DFT results

ωB97X-D3(BJ) run on gaseous Hf(allyl)(NMe2)3⁻, doublet, anion of: (allyl)tris(dimethylamido)hafnium finished: smallest N-Hf-allyl angle = 109 degrees, largest N-Hf-allyl angle = 124 degrees